Calculated properties

r²SCAN+rVV10 shifted to the HSE06 gap predicts that monoclinic Tc2MnO8 (C2/m) has a computed energy difference ΔE (absorption onset minus band gap) of 0.07 eV, a direct optical absorption onset E_onset at 10 μm⁻¹ of 2.71 eV, a linear absorption coefficient (direct transitions, 589 nm) of 0.00 per μm and an ideal solar cell efficiency for a 0.5 μm thick absorber with direct absorption only of 10.0 %. r²SCAN shifted to the HSE06 gap gives monoclinic Pt2AgSe4 (P2/m) a computed energy difference ΔE (absorption onset minus band gap) of 0.47 eV, a direct optical absorption onset E_onset at 10 μm⁻¹ of 1.54 eV, a linear absorption coefficient (direct transitions, 589 nm) of 44 per μm and an ideal solar cell efficiency for a 0.5 μm thick absorber with direct absorption only of 15.0 %. r²SCAN shifted to the HSE06 gap predicts that orthorhombic silver sulfide (Ag2S) (Cmcm) has a computed energy difference ΔE (absorption onset minus band gap) of 0.18 eV, a direct optical absorption onset E_onset at 10 μm⁻¹ of 2.82 eV, a linear absorption coefficient (direct transitions, 589 nm) of 0.00 per μm and an ideal solar cell efficiency for a 0.5 μm thick absorber with direct absorption only of 14.2 %. r²SCAN+rVV10 shifted to the HSE06 gap gives triclinic ordered KBiSe0.5S1.5 (P1) a computed energy difference ΔE (absorption onset minus band gap) of 0.19 eV, a direct optical absorption onset E_onset at 10 μm⁻¹ of 2.45 eV, a linear absorption coefficient (direct transitions, 589 nm) of 1.5 per μm and an ideal solar cell efficiency for a 0.5 μm thick absorber with direct absorption only of 18.4 %. r²SCAN+rVV10 shifted to the HSE06 gap gives monoclinic Pa2BrCl8 (C2/m) a computed energy difference ΔE (absorption onset minus band gap) of 0.01 eV, a direct optical absorption onset E_onset at 10 μm⁻¹ of 0.85 eV, a linear absorption coefficient (direct transitions, 589 nm) of 0.34 per μm and an ideal solar cell efficiency for a 0.5 μm thick absorber with direct absorption only of 11.8 %. r²SCAN+rVV10 shifted to the HSE06 gap gives orthorhombic Ba3Na4P4 (Immm) a computed energy difference ΔE (absorption onset minus band gap) of 0.69 eV, a direct optical absorption onset E_onset at 10 μm⁻¹ of 2.77 eV, a linear absorption coefficient (direct transitions, 589 nm) of 4.1 per μm and an ideal solar cell efficiency for a 0.5 μm thick absorber with direct absorption only of 17.3 %. r²SCAN shifted to the HSE06 gap predicts that AcOsH5 (Cmcm) has a computed energy difference ΔE (absorption onset minus band gap) of 0.01 eV, a direct optical absorption onset E_onset at 10 μm⁻¹ of 2.70 eV, a linear absorption coefficient (direct transitions, 589 nm) of 0.00 per μm and an ideal solar cell efficiency for a 0.5 μm thick absorber with direct absorption only of 9.9 %. r²SCAN+U shifted to the HSE06 gap gives orthorhombic CrMg14CaO16 (Pmmm) a computed energy difference ΔE (absorption onset minus band gap) of 0.94 eV, a direct optical absorption onset E_onset at 10 μm⁻¹ of 3.10 eV, a linear absorption coefficient (direct transitions, 589 nm) of 0.00 per μm and an ideal solar cell efficiency for a 0.5 μm thick absorber with direct absorption only of 2.4 %. r²SCAN+U shifted to the HSE06 gap gives trigonal AuNiAgF6 (P-31c) a computed energy difference ΔE (absorption onset minus band gap) of 0.00 eV, a direct optical absorption onset E_onset at 10 μm⁻¹ of 1.66 eV, a linear absorption coefficient (direct transitions, 589 nm) of 53 per μm and an ideal solar cell efficiency for a 0.5 μm thick absorber with direct absorption only of 30.2 %. r²SCAN+U shifted to the HSE06 gap gives Pb2BiFeO6 (C2/m) a computed energy difference ΔE (absorption onset minus band gap) of 0.28 eV, a direct optical absorption onset E_onset at 10 μm⁻¹ of 2.62 eV, a linear absorption coefficient (direct transitions, 589 nm) of 0.82 per μm and an ideal solar cell efficiency for a 0.5 μm thick absorber with direct absorption only of 17.0 %. r²SCAN shifted to the HSE06 gap gives orthorhombic CuLu2RbSeS3 (Cmcm) a computed energy difference ΔE (absorption onset minus band gap) of 0.47 eV, a direct optical absorption onset E_onset at 10 μm⁻¹ of 3.73 eV, a linear absorption coefficient (direct transitions, 589 nm) of 0.072 per μm and an ideal solar cell efficiency for a 0.5 μm thick absorber with direct absorption only of 9.7 %. r²SCAN+rVV10 shifted to the HSE06 gap gives monoclinic Ca4SiBr4 (C2/m) a computed energy difference ΔE (absorption onset minus band gap) of 0.11 eV, a direct optical absorption onset E_onset at 10 μm⁻¹ of 2.16 eV, a linear absorption coefficient (direct transitions, 589 nm) of 7.9 per μm and an ideal solar cell efficiency for a 0.5 μm thick absorber with direct absorption only of 26.5 %. r²SCAN+rVV10 shifted to the HSE06 gap predicts that orthorhombic ordered Rb2AgSb0.5P0.5 (Amm2) has a computed energy difference ΔE (absorption onset minus band gap) of 0.50 eV, a direct optical absorption onset E_onset at 10 μm⁻¹ of 2.52 eV, a linear absorption coefficient (direct transitions, 589 nm) of 0.46 per μm and an ideal solar cell efficiency for a 0.5 μm thick absorber with direct absorption only of 16.6 %. r²SCAN+U+rVV10 shifted to the HSE06 gap gives monoclinic MnHCl4 (C2/c) a computed energy difference ΔE (absorption onset minus band gap) of 0.12 eV, a direct optical absorption onset E_onset at 10 μm⁻¹ of 2.60 eV, a linear absorption coefficient (direct transitions, 589 nm) of 3.0 per μm and an ideal solar cell efficiency for a 0.5 μm thick absorber with direct absorption only of 21.4 %. r²SCAN shifted to the HSE06 gap + spin-orbit coupling predicts that tetragonal CdLiFrPo2 (I-4m2) has a computed energy difference ΔE (absorption onset minus band gap) of 0.12 eV, a direct optical absorption onset E_onset at 10 μm⁻¹ of 2.02 eV, a linear absorption coefficient (direct transitions, 589 nm) of 13 per μm and an ideal solar cell efficiency for a 0.5 μm thick absorber with direct absorption only of 18.0 %. r²SCAN+rVV10 shifted to the HSE06 gap predicts that triclinic PdAg2SrCl6 (P1) has a computed energy difference ΔE (absorption onset minus band gap) of 0.04 eV, a direct optical absorption onset E_onset at 10 μm⁻¹ of 2.73 eV, a linear absorption coefficient (direct transitions, 589 nm) of 0.00 per μm and an ideal solar cell efficiency for a 0.5 μm thick absorber with direct absorption only of 11.4 %. r²SCAN+rVV10 shifted to the HSE06 gap predicts that monoclinic PuLi2Cs2S4 (C2/m) has a computed energy difference ΔE (absorption onset minus band gap) of 0.35 eV, a direct optical absorption onset E_onset at 10 μm⁻¹ of 2.39 eV, a linear absorption coefficient (direct transitions, 589 nm) of 0.34 per μm and an ideal solar cell efficiency for a 0.5 μm thick absorber with direct absorption only of 16.3 %. r²SCAN shifted to the HSE06 gap predicts that orthorhombic SnPdS (Pca21) has a computed energy difference ΔE (absorption onset minus band gap) of 0.49 eV, a direct optical absorption onset E_onset at 10 μm⁻¹ of 1.07 eV, a linear absorption coefficient (direct transitions, 589 nm) of 43 per μm and an ideal solar cell efficiency for a 0.5 μm thick absorber with direct absorption only of 6.0 %. r²SCAN+rVV10 shifted to the HSE06 gap gives orthorhombic CuLaBaTe3 (Pnma) a computed energy difference ΔE (absorption onset minus band gap) of 0.54 eV, a direct optical absorption onset E_onset at 10 μm⁻¹ of 2.90 eV, a linear absorption coefficient (direct transitions, 589 nm) of 2.6 per μm and an ideal solar cell efficiency for a 0.5 μm thick absorber with direct absorption only of 16.4 %. r²SCAN shifted to the HSE06 gap gives triclinic UBa2Na2O2S4 (P-1) a computed energy difference ΔE (absorption onset minus band gap) of 0.24 eV, a direct optical absorption onset E_onset at 10 μm⁻¹ of 3.06 eV, a linear absorption coefficient (direct transitions, 589 nm) of 0.00 per μm and an ideal solar cell efficiency for a 0.5 μm thick absorber with direct absorption only of 7.2 %. r²SCAN+rVV10 shifted to the HSE06 gap gives orthorhombic Sn2PaCuS5 (Cmc21) a computed energy difference ΔE (absorption onset minus band gap) of 0.44 eV, a direct optical absorption onset E_onset at 10 μm⁻¹ of 2.20 eV, a linear absorption coefficient (direct transitions, 589 nm) of 6.8 per μm and an ideal solar cell efficiency for a 0.5 μm thick absorber with direct absorption only of 22.0 %. r²SCAN+rVV10 shifted to the HSE06 gap gives orthorhombic Cd2At3Br (Pmm2) a computed energy difference ΔE (absorption onset minus band gap) of 0.17 eV, a direct optical absorption onset E_onset at 10 μm⁻¹ of 3.32 eV, a linear absorption coefficient (direct transitions, 589 nm) of 0.64 per μm and an ideal solar cell efficiency for a 0.5 μm thick absorber with direct absorption only of 18.1 %. r²SCAN+rVV10 shifted to the HSE06 gap predicts that monoclinic MgCe2Rb2S6 (C2/m) has a computed energy difference ΔE (absorption onset minus band gap) of 0.12 eV, a direct optical absorption onset E_onset at 10 μm⁻¹ of 2.74 eV, a linear absorption coefficient (direct transitions, 589 nm) of 0.00 per μm and an ideal solar cell efficiency for a 0.5 μm thick absorber with direct absorption only of 9.6 %. r²SCAN+rVV10 shifted to the HSE06 gap predicts that monoclinic C22H12S4 (C2/c) has a computed energy difference ΔE (absorption onset minus band gap) of 0.11 eV, a direct optical absorption onset E_onset at 10 μm⁻¹ of 2.19 eV, a linear absorption coefficient (direct transitions, 589 nm) of 0.00 per μm and an ideal solar cell efficiency for a 0.5 μm thick absorber with direct absorption only of 16.0 %.